Formula, Case, Method, Remark, "Slab LUMO energy vs. vacuum after reaction, with any gas-phase product removed [eV]"
Ge(110) with a monolayer of H (one on each outermost Ge atom), "etch step (*Ge)(*GeH)2GeH + HF(g) + HF(g) → (*Ge)(*GeH)2GeF + HF(g) + H2(g) (HF replacing H, with a second HF as the proton's relay), 1.36 nm² surface cell", HSE06-D3(BJ)//r²SCAN+rVV10, "its k-points omit Γ, so the gap may be too wide", -2.88
"Si(111), with one H on each top Si atom", "etch step (*Si)3Si(OH) + H2O(g) + H2O(g) → (*Si)2Si(OH)2 + *SiH + H2O(g) (H2O breaking the Si-Si back bond, with a second H2O as the proton's relay), 1.15 nm² cell", HSE06-D3(BJ)//r²SCAN+rVV10, "its k-points omit Γ, so the gap may be too wide", -3.38
α-cristobalite SiO2(101) with 4.9 single silanols per nm², "etch step (*O)3Si(OCH3) + HF(g) → (*O)3SiF + CH3OH(g) (HF replacing OCH3), 1.63 nm² cell", HSE06-D3(BJ)//r²SCAN+rVV10, -, -1.41
"(OH + H)/Si0.5Ge0.5(100) (one Si–OH and one Ge–H per dimer, alternate sides of the row)", "etch step (*Ge)(*GeH)(*Si)Si(OH) + HBr(g) → (*Ge)(*GeH)(*Si)SiBr + H2O(g) (HBr replacing OH), target Si bound before the step to O at 1.66 Å, another Si at 2.36 Å and two Ge neighbours at 2.40 and 2.47 Å, 1.66 Å bond severed, in-plane cell area 1.22 nm²", r²SCAN+rVV10, "its k-points omit Γ, so the gap may be too wide; one random arrangement of the alloy", -3.43